1. ordered Ga0.8Al0.2As0.6Sb0.4 [Imm2]: r²SCAN volume 25.1 Å³/atom
2. Co3Fe3Pt2 [P-4m2]: EAM (force field) shear modulus (Hill average) 39.59 GPa, Young's modulus (Hill average) 110.5 GPa, elastic constant C11 215.6 GPa, elastic constant C12 158.3 GPa, elastic constant C13 172.7 GPa, elastic constant C33 175.6 GPa
3. Pd2Te3 [R-3m]: HSEsol theoretical band gap 0.00 eV
4. Mg2Ni10As3P [C2], +1.5% biaxial strain in the (010) plane: HSE volume 13.0 Å³/atom
5. ZrSe2 (zirconium diselenide) [R-3m]: RPA@r2SCAN energy of formation -1.49 eV/atom
6. PdPtSi2 [P4mm]: mTASK density of states within about 0.2 eV of the Fermi level 0.181 states/eV per atom, mean Fermi velocity 7.555 10⁵ m/s
7. Ge2Nb2Si4W [C2/m], under uniaxial strain of +3% in the [001] direction: MACE-MPA-0 (machine-learned potential) energy relative to the unstrained cell 15.60 meV/atom, uniaxial stress, positive in tension 11.25 GPa
8. CoRuSb2 [P21/m]: r²SCAN volume 17.5 Å³/atom
9. Cs2KVBr6 [Fm-3m]: AM05 spin polarisation near the Fermi level 100 %, largest spin moment on one atom 2.046 μB
10. CoMnS4V [Cm], ↑↑↓: MS-PBEl net moment 0.11 μB/atom
11. MoTa7 [I4/mmm], +1.5% (001) biaxial strain: GGA-PBEsol (remark: doubtful) energy relative to the unstrained cell 6.391 meV/atom
12. CrNi2O8Zn5 [P4/mmm]: r²SCAN energy of formation -1.44 eV/atom
13. GaIn2SSe2 [P3m1], at 1.5 gigapascals: HSE06+D3 change in volume -5.587 %
14. B2 AlPd [Pm-3m], +1.6% (001) biaxial strain: MS-PBEl (remark: doubtful: the k-mesh, or the interpolation on it, may be too coarse) volume 14.4 Å³/atom
15. Br3LiPb [Pm-3m]: WC hole mass (harmonic mean over directions) 0.124 m_e
16. Ba4Mo2O7S [C2/m]: PET-MAD-S 1.6 (machine-learned potential) volume 16.8 Å³/atom